{"formula": "ScZr₂Co₂", "sg": "P4/mbm", "xc": "r²SCAN", "small-sphere absorption in water over the 400–700 nm range [μm²/μm³]": 13, "small-sphere absorption in water over the 700–1350 nm range [μm²/μm³]": 4.0}
{"formula": "V₁₂Ge₃Sb", "sg": "Pmmm", "xc": "r²SCAN", "zz component of the Sb electric-field-gradient tensor in its principal axis system [×10²¹ V/m²]": 2.53, "EFG asymmetry (Sb)": 0.25, "magnitude of the Sb quadrupole coupling constant [MHz]": 33.2, "highest pure quadrupole resonance frequency of antimony [MHz]": 9.82}